La2GaTe [Cmcm] by AM05 => ΔE_f -1.1 eV/atom
Co2CuPtRu2Si6 [Pm] by PBEsol => ΔE_f -0.3 eV/atom